First-principles data

* CHOH adsorbed on Ru(0001) precovered with 1.3 chd per nm², 1.59 nm² cell, chd: 1,3-cyclohexadiene: RPBE//rev-vdW-DF2 (remark: the same calculation in rev-vdW-DF2 missed its lab check on clean surfaces; an adsorbed state may be short-lived; the search may have missed a lower arrangement of the layer; the clean surface's cell may differ in width) adsorption energy penalty vs. the clean surface (positive = weaker binding) 0.08 eV